Calculated properties

Crystal	Symmetry	Case	Theory	Remark	Result
tetragonal B4P2AsSb	No. 115	-	DFT (PBEsol)	-	lowest q = 0 optical phonon frequency ν_opt (minus sign if imaginary) 125.8 1/cm
tetragonal Zn2BeMnO4	No. 121	-0.8% strain applied along the [110] axis	CAM-B3LYP	-	largest local magnetic moment (spin contribution) 4.251 μB; E(ε) − E(0) 0.359 meV/atom; uniaxial stress (tension positive) -1.348 GPa
tetragonal CaSr2SbBr2Cl	No. 123	-	HSE06 hybrid DFT	-	theoretical direct band gap 2.270 eV
tetragonal SnPtPd2	No. 123	(001)-plane biaxial strain: -1.5%	HSE06 hybrid DFT	without LO-TO splitting	highest phonon wavenumber at q = 0 (without LO–TO splitting) 210 1/cm
trigonal In3AgLa2	No. 156	-	HSE06 hybrid DFT	-	c33 79.90 GPa; c44 47.42 GPa; VRH Poisson's ratio 0.227; longitudinal wave speed cL in a polycrystal 3.872 km/s; speed of sound (shear waves, polycrystal) 2.302 km/s; Debye temperature ΘD from the average sound velocity 250.4 K
tetragonal ordered Al0.5Ga0.5Te	No. 123	-	OFR2	-	DOS within ~0.4 eV of EF 0.357 states/eV per atom
trigonal Cd2MgS3	No. 156	+3.6% biaxial strain parallel to (0001), zero out-of-plane strain	DFT (PBEsol)	doubtful	theoretical E_gap 1.33 eV
tetragonal AgNi5	No. 123	-	PBEsol+SOC	-	DOS within ~0.2 eV of EF 1.547 states/eV per atom; largest local magnetic moment (spin contribution) 0.645 μB; maximum magnitude of the site-projected orbital moment 0.056 μB